* diamond cubic Si in Fd-3m, interstitial N, charge -1: r²SCAN + T-matrix (remark: not checked against measurements; rough, as an atom is too loosely held to be harmonic; its structure depends on the supercell's size) lowest resonant phonon-scattering frequency (sharp or broad, from the scattering phase shifts) 1.2 THz
* 4H-silicon carbide, Cl<sub>C</sub> center, 4H polytype, C(h) site, neutral charge state, 1 unpaired electron: HSE06 (partly with r²SCAN force constants) + T-matrix (remark: not checked against measurements; leaves out scattering by the defect's spin or reorientation; from a small supercell, whose images affect the defect strongly) lowest resonant phonon-scattering frequency (sharp or broad, from the scattering phase shifts) 6.6 THz